Simulation summary

Crystal & Symmetry & Theory & Remark & Formation energy from the elements [eV/atom] \\
\hline
hexagonal C₂SiTi₆ & #174 & LDA & doubtful: it includes the strain energy of another functional's geometry & -0.56 \\